DFT results

Calculations on ClIn4KS5 [#11] with r2SCAN yield a distance between the nearest indium and sulfur atoms of 2.52 angstrom, a distance between the nearest indium and chlorine atoms of 2.81 angstrom and a distance between the nearest potassium and chlorine atoms of 3.17 angstrom.

Calculations on CaPb4Se5 [I4/mmm] with r²SCAN+rVV10 yield a distance between the nearest calcium and selenium atoms of 2.96 angstrom and a distance between the nearest lead and selenium atoms of 3.02 angstrom.

With r²SCAN+U, we obtain for Cr2O13V4 [#14] a distance between the nearest vanadium and oxygen atoms of 1.65 angstrom and a distance between the nearest chromium and oxygen atoms of 1.93 angstrom.

With r2SCAN, we obtain for Rb2GdF6 [P-62m] a distance between the nearest gadolinium and fluorine atoms of 2.30 angstrom and a distance between the nearest rubidium and fluorine atoms of 2.77 angstrom.

With r2SCAN, we obtain for AcCe2Pt4 [#71] a smallest platinum–platinum separation d_min of 2.71 angstrom, a distance between the nearest cerium and platinum atoms of 2.97 angstrom and a distance between the nearest actinium and platinum atoms of 3.23 angstrom.

Calculations on AlIrSr [#129] with r2SCAN yield a distance between the nearest iridium and aluminum atoms of 2.52 angstrom and a distance between the nearest strontium and iridium atoms of 3.23 angstrom.

With r²SCAN+rVV10, we obtain for AgBiCl5Na [#15] a distance between the nearest silver and chlorine atoms of 2.56 angstrom, a distance between the nearest sodium and chlorine atoms of 2.66 angstrom and a distance between the nearest bismuth and chlorine atoms of 2.70 angstrom.

With r²SCAN+rVV10, we obtain for SrZr4Te8 [C2/m] a distance between the nearest zirconium and tellurium atoms of 2.89 angstrom and a distance between the nearest strontium and tellurium atoms of 3.24 angstrom.

With r²SCAN+U, we obtain for CaNiO6Ti2 [#15] a distance between the nearest titanium and oxygen atoms of 1.79 angstrom, a distance between the nearest nickel and oxygen atoms of 2.05 angstrom and a distance between the nearest calcium and oxygen atoms of 2.39 angstrom.

With r²SCAN+rVV10, we obtain for As3GaSr3 [#64] a distance between the nearest gallium and arsenic atoms of 2.49 angstrom, a distance between the nearest strontium and gallium atoms of 3.11 angstrom and a distance between the nearest strontium and arsenic atoms of 3.15 angstrom.

With r2SCAN, we obtain for Ti5PtSb3 [P63/mcm] a distance between the nearest titanium and platinum atoms of 2.64 angstrom, a smallest titanium–titanium separation d_min of 2.75 angstrom and a distance between the nearest titanium and antimony atoms of 2.83 angstrom.

With r²SCAN+U, we obtain for F5MnRb3 [#140] a distance between the nearest manganese and fluorine atoms of 1.97 angstrom and a distance between the nearest rubidium and fluorine atoms of 2.72 angstrom.

Calculations on Ni2RuZn [#123] with r2SCAN yield a distance between the nearest nickel and zinc atoms of 2.54 angstrom and a distance between the nearest nickel and ruthenium atoms of 2.56 angstrom.

Calculations on CuZnF4 [C2/c] with r2SCAN yield a distance between the nearest copper and fluorine atoms of 1.90 angstrom and a distance between the nearest zinc and fluorine atoms of 1.95 angstrom.

With r²SCAN+rVV10, we obtain for Ce2Se6Tl3Y [#12] a distance between the nearest yttrium and selenium atoms of 2.88 angstrom, a distance between the nearest cerium and selenium atoms of 2.97 angstrom and a distance between the nearest thallium and selenium atoms of 3.29 angstrom.

Calculations on Bi2GaZr6 [#189] with r2SCAN yield a distance between the nearest zirconium and gallium atoms of 2.72 angstrom and a distance between the nearest zirconium and bismuth atoms of 3.00 angstrom.